Calculated properties

* SrZrPd₂ (P4/mmm, No. 123), -1.5% (001) biaxial strain, out-of-plane dimension fixed: PET-OMAD-S (machine-learned potential) (remark: without LO-TO splitting) top zone-centre optical mode 181 cm^-1